Calculations on CH3CCHC(CH2)O adsorbed on Co/Si-terminated CoSi(100) with rev-vdW-DF2 yield a shortest bond from adsorbate C to surface Co of 2.07 Å, a shortest bond from adsorbate O to surface Si of 1.79 Å, a shortest bond from adsorbate C to surface Si of 1.91 Å, a longest C-C bond length within the adsorbate of 1.51 Å and a C-O bond length within the adsorbate of 1.34 Å.
With harmonic transition-state theory on optB88-vdW//rev-vdW-DF2, we obtain for *CCHOH → *CCHO + *H over Ru(0001) (remark: the same calculation in rev-vdW-DF2 missed its lab check on barriers) a log10 of the forward rate constant in s⁻¹ (200 °C) of 7.4, a log10 of the forward rate constant in s⁻¹ (300 °C) of 8.4, a log10 of the forward rate constant in s⁻¹ (400 °C) of 9.2 and a log10 of the backward rate constant in s⁻¹ (300 °C, per site at unit coverages) of 6.4.
Calculations on migration of the Sn_Co–V_Co pair in alpha-cobalt (path: the lowest for long-range travel) with PBEsol (remark: a rival form or path lies close; the same calculation in RPBE missed its lab check) yield a migration volume (positive if pressure raises the barrier) of 1.8 Å³, a slope of the migration barrier with tensile biaxial strain in the (001) plane of -67 meV/%, a slope of the migration barrier with tensile strain under uniaxial stress along [100] (minimum over orientations) of -57 meV/% and a slope of the migration barrier with tensile strain under uniaxial stress along [100] (maximum over orientations) of 44 meV/%.
With ωB97M-V/SMD//B3LYP-D4, we obtain for the oxidative attack of peracetic acid on the Si–Sn bond of SiH₃–SnH₃ (a cluster mimicking SiGeSn) in aqueous medium (oxidation by a one-step mechanism, 1 mol dm⁻³ etchant, 3 explicit water molecules added) (remark: this method missed its lab check) an electronic energy of the reactant complex relative to the separated reactants of -26.0 kJ/mol, an electronic energy of the transition state relative to the separated reactants (Si-O forms, Sn-O forms, Si-Sn breaks, O-O breaks and 2 H transfers) of 55.5 kJ/mol and an electronic energy of the product complex relative to the separated reactants of -463.8 kJ/mol.
With r²SCAN+rVV10 on rescaled r²SCAN geometries, we obtain for Cl bound to the N vacancy in Ta₂N (ditantalum nitride) (space group P3̄1m, no. 162) (the lowest of the inequivalent N sites, Cl next to 6 Ta, including the vacancy's formation, Cl taken from HCl with release of H2, removed N referred to the pure element) (remark: not checked against measurements) a solution energy (without zero-point energy) of 7.13 eV and a solution energy (with zero-point energy from r2SCAN) of 7.15 eV.
Calculations on the point defect C_Hf in ordered Hf₀.₅Zr₀.₅O₂ (space group P2₁, no. 4) (alloy with ordered site occupancies) with DD-RSH-CAM (remark: a charge may not be stable) yield a transition level above valence band (+1/0) of 1.70 eV, a transition level below conduction band (+1/0) of 5.04 eV, a transition level above valence band (-2/-3) of 5.64 eV, a transition level below conduction band (-2/-3) of 1.10 eV, a transition level above valence band (-3/-4) of 5.64 eV and a transition level below conduction band (-3/-4) of 1.10 eV.
Calculations on a Si atom (bonded to 1 O at 1.68 Å and 3 Si at 2.36 to 2.39 Å; 1.7 Å from the defect's centre; 2.5 Å into the Si from the interface) at a regular Si-Si bond with added 2 H (charge 0; 1.3 Å into the Si from the interface) in a stack of model 2 of the SiO₂/Si(001) interface with r²SCAN ΔSCF on HSE06 geometries (remark: atoms' shifts narrowly missed their lab check; one small model of the interface; atoms move off their sites; the named bond stays whole, and another breaks; the frozen core made Si's shifts 12% too large in test molecules) yield a core-level Si 2p binding-energy shift (relative to the same atom without the defect) of -0.03 eV.
Calculations on NbIr3 (space group Pm-3m) with RPBE + Boltzmann transport with electron-phonon scattering (remark: the same calculation in r2SCAN missed its lab check on Hall coefficients for a constant mean free path) yield an ordinary weak-field Hall coefficient at 295 K (negative if electron-like) of 5.87 ×10⁻¹⁰ m³/C and a phonon-limited Hall mobility at 295 K of 68 cm²/(V s).
Calculations on an In atom (bonded to 5 O; to 6 O without the defect; 2.54 Å from the defect) at an O vacancy (charge 0; the missing O was bonded to 3 In; nearest metals In at 1.8 Å, In at 1.9 Å, In at 2.5 Å, In at 3.2 Å and Zn at 3.5 Å) in amorphous In-Ga-Zn-O (In:Ga:Zn = 2:1:2) with HSE06 on r²SCAN geometries (remark: such values missed their lab check, which had only other elements; a learned potential made the glass) yield a quadrupole coupling C_Q of ¹¹⁵In of -333 MHz.
Calculations on a single Cu adatom on clean NiAl(110) with r²SCAN+rVV10 yield a distance to the nearest Ni atom (at its lowest site) of 2.33 Å, a height above the clean surface's outermost atom (at its lowest site) of 1.57 Å, a Bader charge (at its lowest site) of -0.35 e and a magnitude of its Hirshfeld spin moment (at its lowest site) of 0.00 μB.
With r²SCAN-D4//ωB97X-D3(BJ), we obtain for Ru(CO)₄(OH₂) → Ru(CO)₄ + H₂O (gas phase) (remark: not checked against measurements) a bond dissociation energy at 0 K of 0.37 eV.
With harmonic transition-state theory on r²SCAN+rVV10//rev-vdW-DF2, we obtain for the reaction SiOH* → OH* + Si* on Si-terminated hexagonal MoSi2(10-11) (remark: the same calculation in rev-vdW-DF2 missed its lab check on barriers) a log10 of the forward rate constant in s⁻¹ (200 °C) of 1.7, a log10 of the forward rate constant in s⁻¹ (300 °C) of 3.6, a log10 of the forward rate constant in s⁻¹ (400 °C) of 4.8 and a log10 of the backward rate constant in s⁻¹ (300 °C, per site at unit coverages) of 2.4.
With r2SCAN, we obtain for the extrinsic stacking fault on (1 1 1) with displacement vector 1/6[1 1 -2] on each of two planes in fcc Al (remark: not checked against measurements) a stacking fault energy of 0.138 J/m².
With r²SCAN on HSE06 geometries, we obtain for the V_O–V_Si center in Si₂N₂O (disilicon dinitride oxide) (space group Cmc2₁, no. 36) (-3 charge state, S = 1/2, symmetry close to C1) a net spin on all the N atoms of 0.27 electrons, a net spin on all the O atoms of 0.02 electrons and a net spin on all the Si atoms of 0.71 electrons.
Calculations on MoCl5 adsorbed on a full inhibitor layer of tris(dimethylamino)(methyl)silane (bound by SiMe(NMe2)3 + H* → SiC5H15N2* + C2H7N; 1.4 per nm²), less one molecule per cell, on amorphous SiO₂ surface with an OH density of 4.1 nm⁻² (supercell area of 1.45 nm²) with r²SCAN+rVV10 (remark: one patch of a glass that a learned potential made; the slab has a lower form) yield a shortest distance from the molecule's Cl to the surface's H of 2.02 Å, a shortest distance from the molecule's Mo to the surface's O of 2.34 Å, a height of the precursor's Mo above the undisturbed layer's top heavy atom of -1.8 Å and a net Bader charge of the adsorbed molecule of -0.22 e.
Calculations on AlN(0001) with NH₂ on three of every four top Al atoms and NH₃ on the fourth, with adsorbed ZrCl₄ (molecular adsorption, coverage 1.00 nm⁻²) with r²SCAN+rVV10 (remark: not checked against measurements; the slab has an unscreened polarization field) yield an adsorption energy (negative if bound) of -1.73 eV.
With ωB97X-D3(BJ), we obtain for gaseous Sn(NHMe)4⁻ (doublet, anion of: tetrakis(methylamido)tin) a shortest Sn-N distance (center to ligand) of 2.085 Å, a longest Sn-N distance (center to ligand) of 2.187 Å, a smallest N-Sn-N angle of 90 degrees and a largest N-Sn-N angle of 174 degrees.
Calculations on the gas-phase reaction NbI5 + H2O → NbI4(OH) + HI with ωB97M-V//PBE0-D3(BJ) (remark: not checked against measurements) yield a reaction enthalpy at 298 K of -15.3 kJ/mol, a Gibbs energy of reaction at 298 K and 1 bar of -20 kJ/mol, a Gibbs energy of reaction at 500 K and 1 bar of -24 kJ/mol and a Gibbs energy of reaction at 700 K and 1 bar of -29 kJ/mol.
Calculations on WO₂F₂* → WO₂F* + F* on the Si-terminated tetragonal WSi₂(112) surface with RPBE//rev-vdW-DF2 (remark: this method puts whole depositions too far uphill) yield a reaction energy (each species adsorbed separately) of -0.92 eV.
With B3LYP-D4/C-PCM with 12 explicit outer waters, we obtain for the monoanion [Ge(C₆H₄O₂)(OH)₃]⁻ in water solution (trigonal bipyramidal, singlet, ligand bound by 2 phenolic O; ligand, in any protonation state: catecholate) a mean bond length from Ge to the ligand's phenolic O of 1.913 Å, a mean bond length from Ge to hydroxide of 1.822 Å, a number of hydrogen bonds donated to the outer waters of 3 and a number of hydrogen bonds accepted from the outer waters of 7.
With r2SCAN, we obtain for fluorine incorporated in place of oxygen in an amorphous In-Zn-O network (In-to-Zn ratio of 1 to 5) (on a fourfold O site with Zn (2.00, 2.11 Å) and In (2.15, 2.21 Å) neighbors in the pristine host, Fermi energy at the conduction band edge, with respect to ½F₂ and ½O₂) (remark: a learned potential made the glass; not checked against measurements; one site in one model) a formation energy (charge +1) of -1.71 eV.
With transition-state theory on optB88-vdW//r²SCAN+rVV10, we obtain for the reaction N-H* + Ru(EtCp)2 → N-Ru(EtCp)* + EtCpH (Ru(EtCp)2 = bis(ethylcyclopentadienyl)ruthenium) at a full inhibitor layer of trichloro(propyl)silane (bound by Si(nPr)Cl3 + H* → SiC3H7Cl2* + HCl; 2.6 per nm²) on amorphous Si₃N₄ film surface with NH₂ and NH site densities of 4.3 and 4.3 nm⁻², respectively (A = 1.16 nm², P = 10 Pa) (remark: not checked against measurements; a higher saddle may lie on the way; its edge-sharing tetrahedra may be unusually reactive; one patch of a glass that a learned potential made; the slab has a lower form; with estimated vibrations) a log10 of the net rate per site in s⁻¹, ignoring competing reactions (150 °C) of -35.2, a log10 of the net rate per site in s⁻¹, ignoring competing reactions (250 °C) of -28.7 and a log10 of the net rate per site in s⁻¹, ignoring competing reactions (350 °C) of -24.3.
Calculations on the elementary step CH₂N* → CH₂* + N* on the Al-terminated (110) surface of γ-TiAl with optB88-vdW//rev-vdW-DF2 (remark: not checked against measurements) yield a reaction energy (each species adsorbed separately) of -1.06 eV.
Calculations on the reaction Al* + 3 F* + 2 Hacac(g) → Al vacancy + AlF(acac)2(g) + 2 HF(g) at a top Al atom (originally bonded to 5 F) on five-coordinate site of α-AlF₃(011̄2) (cell area 1.92 nm²) with r²SCAN+rVV10 (remark: this method missed its lab check on which materials etch) yield an overall reaction energy per atom removed of 4.58 eV.